Calculated properties

Task: estimate the LAK on r2SCAN geometries result for an O vacancy (charge +1; the missing O was bonded to 1 In, 1 Ga and 1 Zn; nearest metals In at 1.9 Å, Zn at 2.3 Å, Ga at 2.6 Å, In at 3.0 Å and In at 3.2 Å) in amorphous In-Ga-Zn oxide (In:Ga:Zn = 2:3:1) (remark: not checked against measurements; a learned potential made the glass; this form is never the stable one in HSE06).
Answer: standard deviation of the full EPR spectrum due to In, Ga and H hyperfine splittings 709.8 mT, standard deviation σ of the entire In, Ga and H hyperfine pattern in ESR after removing the nucleus with the largest contribution 10.8 mT and spin PR (fraction of the ~170-atom supercell) 0.024

Task: estimate the HSE06 on r2SCAN geometries result for an O vacancy (charge +1; the missing O was bonded to 2 In, 1 Ga and 1 Zn; nearest metals In at 1.9 Å, Zn at 2.3 Å, In at 2.8 Å, Ga at 3.3 Å and Ga at 3.4 Å) in a-InGaZnO<sub>4</sub> (cooling rate 270 K/ps) (remark: not checked against measurements; a learned potential made the glass; it may ionize in a larger cell; this form is never the stable one in HSE06).
Answer: standard deviation of the full EPR spectrum due to In, Ga and H hyperfine splittings 498.1 mT, standard deviation σ of the entire In, Ga and H hyperfine pattern in ESR after removing the nucleus with the largest contribution 23.0 mT and spin PR (fraction of the ~170-atom supercell) 0.029

Q: What does r2SCAN give for an O vacancy (charge +1; the missing O was bonded to 3 In and 1 Zn; nearest metals Zn at 1.9 Å, In at 2.1 Å, In at 2.6 Å, In at 2.6 Å and In at 3.2 Å) in a-In–Ga–Zn–O with cation ratio In:Ga:Zn = 2:1:3 (remark: not checked against measurements; a learned potential made the glass; it may ionize in a larger cell; this form is never the stable one in HSE06)?
A: The standard deviation of the full EPR spectrum due to In, Ga and H hyperfine splittings is 122.9 mT, the standard deviation σ of the entire In, Ga and H hyperfine pattern in ESR after removing the nucleus with the largest contribution is 11.0 mT and the spin PR (fraction of the ~160-atom supercell) is 0.060.

Q: What does LAK on r2SCAN geometries give for interstitial H (charge 0; as H on metal; nearest metals Zn at 1.8 Å, Zn at 1.8 Å, In at 3.0 Å, In at 3.1 Å and Zn at 3.2 Å) in non-crystalline In-Zn oxide of metal composition In:Zn = 1:2 (remark: not checked against measurements; a learned potential made the glass; the structure isn't a minimum in HSE06; this form is never the stable one in HSE06)?
A: The standard deviation of the full EPR spectrum due to In, Ga and H hyperfine splittings is 12.6 mT, the standard deviation σ of the entire In, Ga and H hyperfine pattern in ESR after removing the nucleus with the largest contribution is 4.8 mT and the spin PR (fraction of the ~160-atom supercell) is 0.072.

Q: What does HSE06 on r2SCAN geometries give for an O vacancy (charge +1; the missing O was bonded to 2 Ga and 1 Zn; nearest metals Ga at 1.9 Å, Zn at 2.0 Å, Ga at 2.2 Å, Ga at 3.2 Å and Ga at 3.5 Å) in non-crystalline Ga-Zn oxide of metal composition Ga:Zn = 2:1 (remark: not checked against measurements; a learned potential made the glass; this form is never the stable one in HSE06)?
A: The standard deviation of the full EPR spectrum due to In, Ga and H hyperfine splittings is 112.2 mT, the standard deviation σ of the entire In, Ga and H hyperfine pattern in ESR after removing the nucleus with the largest contribution is 2.6 mT and the spin PR (fraction of the ~170-atom supercell) is 0.025.

Q: What does r2SCAN give for an O vacancy holding one H (charge 0; as H on metal; the missing O was bonded to 3 Ga; nearest metals Ga at 1.7 Å, Ga at 2.2 Å, Ga at 2.4 Å, Ga at 3.1 Å and Zn at 3.5 Å) in non-crystalline Ga-Zn oxide of metal composition Ga:Zn = 5:1 (remark: not checked against measurements; a learned potential made the glass; this form is never the stable one in HSE06)?
A: The standard deviation of the full EPR spectrum due to In, Ga and H hyperfine splittings is 152.2 mT, the standard deviation σ of the entire In, Ga and H hyperfine pattern in ESR after removing the nucleus with the largest contribution is 8.7 mT and the spin PR (fraction of the ~170-atom supercell) is 0.023.

Task: estimate the LAK on r2SCAN geometries result for an O vacancy holding one H (charge 0; as H on metal; the missing O was bonded to 1 Ga and 3 Zn; nearest metals Ga at 1.7 Å, Zn at 2.1 Å, Zn at 2.1 Å, Zn at 2.5 Å and Ga at 3.2 Å) in non-crystalline Ga-Zn oxide of metal composition Ga:Zn = 1:5 (remark: not checked against measurements; a learned potential made the glass; this form is never the stable one in HSE06).
Answer: standard deviation of the full EPR spectrum due to In, Ga and H hyperfine splittings 90.0 mT, standard deviation σ of the entire In, Ga and H hyperfine pattern in ESR after removing the nucleus with the largest contribution 1.1 mT and spin PR (fraction of the ~150-atom supercell) 0.039

Q: What does r2SCAN give for an O vacancy holding one H (charge 0; as H on metal; the missing O was bonded to 2 In and 2 Ga; nearest metals Ga at 1.9 Å, Ga at 2.1 Å, In at 2.2 Å, In at 2.6 Å and Ga at 3.4 Å) in non-crystalline In-Ga oxide of metal composition In:Ga = 2:1 (remark: not checked against measurements; a learned potential made the glass; it may ionize in a larger cell; this form is never the stable one in HSE06)?
A: The standard deviation of the full EPR spectrum due to In, Ga and H hyperfine splittings is 460.8 mT, the standard deviation σ of the entire In, Ga and H hyperfine pattern in ESR after removing the nucleus with the largest contribution is 36.2 mT and the spin PR (fraction of the ~180-atom supercell) is 0.041.

Q: What does LAK on r2SCAN geometries give for an O vacancy (charge +1; the missing O was bonded to 1 In, 1 Ga and 1 Zn; nearest metals Ga at 1.8 Å, In at 2.3 Å, Zn at 2.6 Å, Ga at 3.4 Å and Zn at 3.5 Å) in a-In–Ga–Zn–O with cation ratio In:Ga:Zn = 2:1:1 (remark: not checked against measurements; a learned potential made the glass; it may ionize in a larger cell; this form is never the stable one in HSE06)?
A: The standard deviation of the full EPR spectrum due to In, Ga and H hyperfine splittings is 87.5 mT, the standard deviation σ of the entire In, Ga and H hyperfine pattern in ESR after removing the nucleus with the largest contribution is 44.3 mT and the spin PR (fraction of the ~170-atom supercell) is 0.045.

Task: estimate the LAK on r2SCAN geometries result for an O vacancy (charge +1; the missing O was bonded to 3 Ga; nearest metals Ga at 1.9 Å, Ga at 2.0 Å, Ga at 2.2 Å, Ga at 3.1 Å and Ga at 3.3 Å) in amorphous Ga<sub>2</sub>O<sub>3</sub> (remark: not checked against measurements; a learned potential made the glass; this form is never the stable one in HSE06).
Answer: standard deviation of the full EPR spectrum due to In, Ga and H hyperfine splittings 110.1 mT, standard deviation σ of the entire In, Ga and H hyperfine pattern in ESR after removing the nucleus with the largest contribution 6.4 mT and spin PR (fraction of the ~180-atom supercell) 0.028

Q: What does LAK on r2SCAN geometries give for an O vacancy (charge +1; the missing O was bonded to 1 In and 3 Ga; nearest metals Ga at 1.9 Å, Ga at 2.2 Å, Ga at 2.3 Å, In at 2.5 Å and Ga at 3.4 Å) in non-crystalline In-Ga oxide of metal composition In:Ga = 1:5 (remark: not checked against measurements; a learned potential made the glass; this form is never the stable one in HSE06)?
A: The standard deviation of the full EPR spectrum due to In, Ga and H hyperfine splittings is 91.2 mT, the standard deviation σ of the entire In, Ga and H hyperfine pattern in ESR after removing the nucleus with the largest contribution is 16.4 mT and the spin PR (fraction of the ~180-atom supercell) is 0.038.

Task: estimate the LAK on r2SCAN geometries result for interstitial H (charge 0; as H on metal; nearest metals Zn at 1.7 Å, In at 2.1 Å, Zn at 2.4 Å, Zn at 2.9 Å and In at 3.0 Å) in non-crystalline In-Zn oxide of metal composition In:Zn = 1:1 (remark: not checked against measurements; a learned potential made the glass; the structure isn't a minimum in HSE06; this form is never the stable one in HSE06).
Answer: standard deviation of the full EPR spectrum due to In, Ga and H hyperfine splittings 23.9 mT, standard deviation σ of the entire In, Ga and H hyperfine pattern in ESR after removing the nucleus with the largest contribution 14.7 mT and spin PR (fraction of the ~160-atom supercell) 0.052

Q: What does HSE06 on r2SCAN geometries give for an O vacancy (charge +1; the missing O was bonded to 1 In and 2 Ga; nearest metals Ga at 1.7 Å, In at 1.8 Å, Ga at 2.8 Å, Zn at 3.3 Å and Ga at 3.4 Å) in a-In–Ga–Zn–O with cation ratio In:Ga:Zn = 1:2:1 (remark: not checked against measurements; a learned potential made the glass; this form is never the stable one in HSE06)?
A: The standard deviation of the full EPR spectrum due to In, Ga and H hyperfine splittings is 253.9 mT, the standard deviation σ of the entire In, Ga and H hyperfine pattern in ESR after removing the nucleus with the largest contribution is 45.9 mT and the spin PR (fraction of the ~170-atom supercell) is 0.043.

Task: estimate the HSE06 on r2SCAN geometries result for an O vacancy holding one H (charge 0; as H on metal; the missing O was bonded to 1 Ga and 3 Zn; nearest metals Zn at 1.4 Å, Ga at 1.8 Å, Ga at 3.2 Å, Zn at 3.4 Å and Ga at 3.6 Å) in amorphous In-Ga-Zn oxide (In:Ga:Zn = 1:3:2) (remark: not checked against measurements; a learned potential made the glass; this form is never the stable one in HSE06).
Answer: standard deviation of the full EPR spectrum due to In, Ga and H hyperfine splittings 64.2 mT, standard deviation σ of the entire In, Ga and H hyperfine pattern in ESR after removing the nucleus with the largest contribution 3.7 mT and spin PR (fraction of the ~170-atom supercell) 0.031

Q: What does HSE06 on r2SCAN geometries give for an O vacancy (charge +1; the missing O was bonded to 4 Zn; nearest metals Zn at 1.8 Å, Zn at 1.8 Å, Zn at 1.9 Å, Zn at 2.1 Å and Ga at 3.4 Å) in a-In–Ga–Zn–O with cation ratio In:Ga:Zn = 5:1:6 (remark: not checked against measurements; a learned potential made the glass; it may ionize in a larger cell; this form is never the stable one in HSE06)?
A: The standard deviation of the full EPR spectrum due to In, Ga and H hyperfine splittings is 18.5 mT, the standard deviation σ of the entire In, Ga and H hyperfine pattern in ESR after removing the nucleus with the largest contribution is 14.9 mT and the spin PR (fraction of the ~160-atom supercell) is 0.079.

Q: What does r2SCAN give for an O vacancy (charge +1; the missing O was bonded to 1 In and 2 Ga; nearest metals Ga at 1.8 Å, In at 1.9 Å, Ga at 2.9 Å, In at 3.0 Å and Zn at 3.3 Å) in amorphous In-Ga-Zn oxide (In:Ga:Zn = 4:2:3) (remark: not checked against measurements; a learned potential made the glass; this form is never the stable one in HSE06)?
A: The standard deviation of the full EPR spectrum due to In, Ga and H hyperfine splittings is 285.0 mT, the standard deviation σ of the entire In, Ga and H hyperfine pattern in ESR after removing the nucleus with the largest contribution is 28.2 mT and the spin PR (fraction of the ~170-atom supercell) is 0.053.

Task: estimate the LAK on r2SCAN geometries result for an O vacancy (charge +1; the missing O was bonded to 1 In, 1 Ga and 1 Zn; nearest metals Ga at 1.6 Å, Zn at 1.7 Å, In at 2.3 Å, Zn at 3.4 Å and In at 3.5 Å) in a-In–Ga–Zn–O with cation ratio In:Ga:Zn = 5:1:3 (remark: not checked against measurements; a learned potential made the glass; it may ionize in a larger cell; this form is never the stable one in HSE06).
Answer: standard deviation of the full EPR spectrum due to In, Ga and H hyperfine splittings 48.9 mT, standard deviation σ of the entire In, Ga and H hyperfine pattern in ESR after removing the nucleus with the largest contribution 12.1 mT and spin PR (fraction of the ~170-atom supercell) 0.052

Task: estimate the r2SCAN result for interstitial H (charge 0; as H on metal; nearest metals Zn at 1.8 Å, Zn at 1.9 Å, Zn at 3.0 Å, Ga at 3.2 Å and Zn at 3.3 Å) in amorphous Ga-Zn oxide (Ga:Zn = 1:1) (remark: not checked against measurements; a learned potential made the glass; the structure isn't a minimum in HSE06; this form is never the stable one in HSE06).
Answer: standard deviation of the full EPR spectrum due to In, Ga and H hyperfine splittings 13.2 mT, standard deviation σ of the entire In, Ga and H hyperfine pattern in ESR after removing the nucleus with the largest contribution 1.2 mT and spin PR (fraction of the ~160-atom supercell) 0.053

Q: What does r2SCAN give for an O vacancy holding one H (charge 0; as H on metal; the missing O was bonded to 1 In, 1 Ga and 2 Zn; nearest metals Zn at 1.7 Å, Zn at 1.9 Å, Ga at 2.2 Å, In at 2.3 Å and Zn at 2.8 Å) in a-In–Ga–Zn–O with cation ratio In:Ga:Zn = 1:3:6 (remark: not checked against measurements; a learned potential made the glass; it may ionize in a larger cell; this form is never the stable one in HSE06)?
A: The standard deviation of the full EPR spectrum due to In, Ga and H hyperfine splittings is 20.2 mT, the standard deviation σ of the entire In, Ga and H hyperfine pattern in ESR after removing the nucleus with the largest contribution is 12.4 mT and the spin PR (fraction of the ~150-atom supercell) is 0.076.

Task: estimate the LAK on r2SCAN geometries result for interstitial H (charge 0; as H on metal; nearest metals Zn at 1.7 Å, Zn at 2.0 Å, Zn at 2.2 Å, Zn at 2.7 Å and Zn at 2.8 Å) in non-crystalline In-Zn oxide of metal composition In:Zn = 1:3 (remark: not checked against measurements; a learned potential made the glass; the structure isn't a minimum in HSE06; this form is never the stable one in HSE06).
Answer: standard deviation of the full EPR spectrum due to In, Ga and H hyperfine splittings 15.1 mT, standard deviation σ of the entire In, Ga and H hyperfine pattern in ESR after removing the nucleus with the largest contribution 4.6 mT and spin PR (fraction of the ~150-atom supercell) 0.048

Q: What does LAK on r2SCAN geometries give for an O vacancy holding one H (charge 0; as H on metal; the missing O was bonded to 2 Ga and 1 Zn; nearest metals Ga at 1.7 Å, Ga at 2.0 Å, Zn at 2.2 Å, Ga at 3.3 Å and Ga at 3.3 Å) in amorphous In-Ga-Zn oxide (In:Ga:Zn = 1:4:1) (remark: not checked against measurements; a learned potential made the glass; it may ionize in a larger cell; this form is never the stable one in HSE06)?
A: The standard deviation of the full EPR spectrum due to In, Ga and H hyperfine splittings is 111.0 mT, the standard deviation σ of the entire In, Ga and H hyperfine pattern in ESR after removing the nucleus with the largest contribution is 38.5 mT and the spin PR (fraction of the ~170-atom supercell) is 0.042.

Q: What does r2SCAN give for an O vacancy holding one H (charge 0; as H on metal; the missing O was bonded to 2 In and 1 Ga; nearest metals Ga at 1.8 Å, In at 2.3 Å, In at 2.6 Å, In at 3.7 Å and In at 3.7 Å) in non-crystalline In-Ga oxide of metal composition In:Ga = 1:1 (remark: not checked against measurements; a learned potential made the glass; it may ionize in a larger cell; this form is never the stable one in HSE06)?
A: The standard deviation of the full EPR spectrum due to In, Ga and H hyperfine splittings is 750.6 mT, the standard deviation σ of the entire In, Ga and H hyperfine pattern in ESR after removing the nucleus with the largest contribution is 26.2 mT and the spin PR (fraction of the ~180-atom supercell) is 0.028.

Q: What does LAK on r2SCAN geometries give for interstitial H (charge 0; as H on metal; nearest metals Zn at 1.9 Å, In at 2.1 Å, In at 2.4 Å, Zn at 2.8 Å and In at 3.3 Å) in a-In–Ga–Zn–O with cation ratio In:Ga:Zn = 3:1:2 (remark: not checked against measurements; a learned potential made the glass; the structure isn't a minimum in HSE06; this form is never the stable one in HSE06)?
A: The standard deviation of the full EPR spectrum due to In, Ga and H hyperfine splittings is 28.2 mT, the standard deviation σ of the entire In, Ga and H hyperfine pattern in ESR after removing the nucleus with the largest contribution is 17.1 mT and the spin PR (fraction of the ~170-atom supercell) is 0.047.

Task: estimate the r2SCAN result for an O vacancy (charge +1; the missing O was bonded to 1 Ga and 3 Zn; nearest metals Ga at 2.0 Å, Zn at 2.1 Å, Zn at 2.3 Å, Zn at 2.4 Å and Zn at 3.5 Å) in non-crystalline Ga-Zn oxide of metal composition Ga:Zn = 1:2 (remark: not checked against measurements; a learned potential made the glass; this form is never the stable one in HSE06).
Answer: standard deviation of the full EPR spectrum due to In, Ga and H hyperfine splittings 60.5 mT, standard deviation σ of the entire In, Ga and H hyperfine pattern in ESR after removing the nucleus with the largest contribution 1.1 mT and spin PR (fraction of the ~160-atom supercell) 0.063